We ran DFT-r2SCAN on MgBa$_{3}$ (P4/mmm, No. 123) and found that its saturation magnetic polarisation J$_{s}$ is 0.006 T and its spin polarization P at the Fermi energy is -22 %. We ran DFT-r2SCAN on GeTa$_{3}$P$_{6}$O$_{24}$ (R3, No. 146) and found that its saturation magnetic polarisation J$_{s}$ is 0.025 T. We ran DFT-r2SCAN on Bi$_{2}$IrSc$_{4}$ (I4/mcm, No. 140) and found that its saturation magnetic polarisation J$_{s}$ is 0.067 T and its spin polarization P at the Fermi energy is -89 %. We ran DFT-r2SCAN on CaLa12Ni6 (Im-3) and found that its saturation magnetic polarisation J$_{s}$ is 0.034 T and its spin polarization P at the Fermi energy is 4 %. We ran r2SCAN+U on RbLiUCl5 (C2/c) and found that its saturation magnetic polarisation J$_{s}$ is 0.13 T. We ran DFT-r2SCAN on VMnNiS$_{4}$ (Imma, No. 74) and found that its saturation magnetic polarisation J$_{s}$ is 0.40 T and its spin polarization P at the Fermi energy is 91 %. When ZrCu (Cm) is calculated with DFT-r2SCAN, the saturation magnetic polarisation J$_{s}$ is 0.029 T and the spin polarization P at the Fermi energy is 11 %. When RhCr$_{4}$Ta$_{5}$ (P4/mmm, No. 123) is calculated with DFT-r2SCAN, the saturation magnetic polarisation J$_{s}$ is 0.13 T and the spin polarization P at the Fermi energy is -45 %. We ran DFT-r2SCAN on ZnSc$_{3}$C$_{2}$ (P6$_{3}$/mmc, No. 194) and found that its saturation magnetic polarisation J$_{s}$ is 0.038 T and its spin polarization P at the Fermi energy is 69 %. When Ba2Sr6Cu3Co5O24 (P2) is calculated with r2SCAN+U, the saturation magnetic polarisation J$_{s}$ is 0.39 T and the spin polarization P at the Fermi energy is -43 %. We ran DFT-r2SCAN on Ti$_{3}$PdNa$_{4}$S$_{8}$ (Pm, No. 6) and found that its saturation magnetic polarisation J$_{s}$ is 0.048 T and its spin polarization P at the Fermi energy is -10 %. When RhNi$_{3}$ (C2/m, No. 12) is calculated with DFT-r2SCAN, the saturation magnetic polarisation J$_{s}$ is 0.81 T and the spin polarization P at the Fermi energy is -66 %.